Calculations on TiW3 (Fm-3m) with r²SCAN yield a F_vib including zero-point energy at 50 K of 33 meV/atom, a F_vib including zero-point energy at 100 K of 30 meV/atom, a F_vib including zero-point energy at 200 K of 13 meV/atom, a F_vib including zero-point energy at 298 K of -14 meV/atom, a F_vib including zero-point energy at 600 K of -141 meV/atom and a F_vib including zero-point energy at 1000 K of -368 meV/atom.

Calculations on K3YV2O8 (P-3m1) with r²SCAN (remark: without LO-TO splitting) yield a highest phonon wavenumber at q = 0 (without LO–TO splitting) of 965 cm-1.

With r²SCAN, we obtain for BaAlH5 (Pna21) (remark: without LO-TO splitting) a highest phonon wavenumber at q = 0 (without LO–TO splitting) of 1744 cm-1.

With r²SCAN, we obtain for CaAuIn2 (Cmcm, No. 63) an rms atomic displacement of calcium per Cartesian direction at 0 K of 0.056 Å, an rms atomic displacement of gold per Cartesian direction at 0 K of 0.037 Å and an rms atomic displacement of indium per Cartesian direction at 0 K of 0.041 Å.